We ran GGA-PBE on the (11-20) surface plane of trigonal YLa (space group P3m1, No. 156) (5.5 Å film) and found that its work function is 2.80 eV.

We ran revPBE on the (100) surface of Hf4AuCu (space group C2/m) (22.9 Å film) and found that its work function is 3.21 eV.